## bare Cu(111), reaction [C8H18O3P]* + Ru(tmm)(CO)3 → [C8H18O3P]Ru(tmm)(CO)2* + CO (Ru(tmm)(CO)3 = tricarbonyl(trimethylenemethane)ruthenium) at a full inhibitor layer of octylphosphonic acid (bound by OctPO3H2 → PC8H18O3* + ½ H2; 5.4 per nm²), 1.48 nm² cell, gas at 10 Pa
transition-state theory on r2SCAN+rVV10 results
remark: not checked against measurements; an inhibitor lifts off the surface, over an unknown barrier; from a constrained structure, not a true saddle; the final products' energy is unknown; with estimated vibrations
log10 of the net rate per site in s⁻¹ at 150 °C, ignoring competing reactions: -74.4
log10 of the net rate per site in s⁻¹ at 250 °C, ignoring competing reactions: -60.4
log10 of the net rate per site in s⁻¹ at 350 °C, ignoring competing reactions: -50.8

## amorphous HfO$_2$ with 6.7 OH/nm², reaction O-H* + HfCpCl3 → O-Hf(C5H5)Cl2* + HCl (HfCpCl3 = trichloro(cyclopentadienyl)hafnium) at a full inhibitor layer of aniline (bound by aniline + OH* → C6H6N* + H2O; 4.2 per nm²), 10 Pa gas pressure, 1.19 nm² cell
transition-state theory on HSE06-D3(BJ)//r2SCAN+rVV10 results
remark: not checked against measurements; a higher saddle may lie on the way; from a constrained structure, not a true saddle; one patch of a glass that a learned potential made; the products lie above the transition state; with estimated vibrations
log10 of the net rate per site in s⁻¹ at 150 °C, ignoring competing reactions: -26.1
log10 of the net rate per site in s⁻¹ at 250 °C, ignoring competing reactions: -21.5
log10 of the net rate per site in s⁻¹ at 350 °C, ignoring competing reactions: -18.5

## amorphous SiO$_2$ with 4.1 OH/nm², reaction O-[C10H23Si]* + MoCl5 → O-MoCl4* + [C10H23Si]Cl at a full inhibitor layer of (dimethylamino)dimethyl(octyl)silane (bound by SiMe2(nOct)(NMe2) + H* → SiC10H23* + C2H7N; 2.8 per nm²), 10 Pa gas pressure, 1.45 nm² cell
transition-state theory on optB88-vdW//r2SCAN+rVV10 results
remark: not checked against measurements; one patch of a glass that a learned potential made; the slab has a lower form; with estimated vibrations
log10 of the net rate per site in s⁻¹ at 250 °C, ignoring competing reactions: -16.7
log10 of the net rate per site in s⁻¹ at 400 °C, ignoring competing reactions: -13.1
log10 of the net rate per site in s⁻¹ at 550 °C, ignoring competing reactions: -10.8

## clean TiN (100) facet, reaction [C8H18O3P]* + Ru(tmm)(CO)3 → [C8H18O3P]Ru(tmm)(CO)2* + CO (Ru(tmm)(CO)3 = tricarbonyl(trimethylenemethane)ruthenium) at a full inhibitor layer of octylphosphonic acid (bound by OctPO3H2 → PC8H18O3* + ½ H2; 5.0 per nm²), less one molecule per cell,, 10 Pa gas pressure, 1.78 nm² cell
transition-state theory on rev-vdW-DF2//r2SCAN+rVV10 results
remark: not checked against measurements; from a constrained structure, not a true saddle; its electronic state is in doubt; the final products' energy is unknown; with estimated vibrations
log10 of the net rate per site in s⁻¹ at 150 °C, ignoring competing reactions: -45.8
log10 of the net rate per site in s⁻¹ at 250 °C, ignoring competing reactions: -37.5
log10 of the net rate per site in s⁻¹ at 350 °C, ignoring competing reactions: -31.8

## clean W(110), reaction Hf(NO3)4 → HfN4O12* (with its ring open) at a full inhibitor layer of aniline (bound by aniline → C6H6N* + ½ H2; 2.7 per nm²), less one molecule per cell,, 10 Pa gas pressure, 1.48 nm² cell
transition-state theory on optB88-vdW//r2SCAN+rVV10 results
remark: not checked against measurements; an upper limit; other bonds change too; with estimated vibrations
log10 of the net rate per site in s⁻¹ at 150 °C, ignoring competing reactions: 4.1
log10 of the net rate per site in s⁻¹ at 250 °C, ignoring competing reactions: 4.0
log10 of the net rate per site in s⁻¹ at 350 °C, ignoring competing reactions: 4.0

## Si(100)-(2×1), with one NH2 and one H on each dimer, and every NH2 on the same side of the row, reaction Ru(tmm)(CO)3 → Ru(tmm)(CO)2* + CO (Ru(tmm)(CO)3 = tricarbonyl(trimethylenemethane)ruthenium) at a full inhibitor layer of butanethiol (bound by BuSH + NH2* → C4H9S* + NH3; 3.4 per nm²), less one molecule per cell,, 1.18 nm² cell, gas at 10 Pa
transition-state theory on HSE06-D3(BJ)//r2SCAN+rVV10 results
remark: not checked against measurements; an unconfirmed saddle; the separated products may be too high; with estimated vibrations
log10 of the net rate per site in s⁻¹ at 150 °C, ignoring competing reactions: -16.5
log10 of the net rate per site in s⁻¹ at 250 °C, ignoring competing reactions: -13.3
log10 of the net rate per site in s⁻¹ at 350 °C, ignoring competing reactions: -11.2